First-principles data

Calculations on Fe$_{2}$Al$_{3}$ intermetallic (space group P-3m1) with DFT (r2SCAN) (remark: not the ground state) yield a volume per atom of 14.7 A^3/atom. With DFT-PBEsol, we obtain for PtGaGe (platinum gallium germanide) (space group F-43m) a volume per atom of 17.6 A^3/atom. With DFT-PBEsol, we obtain for Sb$_{3}$Ga$_{2}$PAs$_{4}$ (space group Imm2) a lowest zone-center optical phonon frequency (negative if imaginary) of -35.55 1/cm. Calculations on FeMn$_{3}$B$_{2}$ (iron manganese boride) (space group Fmm2) ((001)-plane biaxial strain: +1%) with PET-OMat-S (machine-learned potential) yield an E(ε) − E(0) of 1.976 meV/atom and a mean in-plane stress σ$_{∥}$ (positive = tensile) of 3.577 GPa.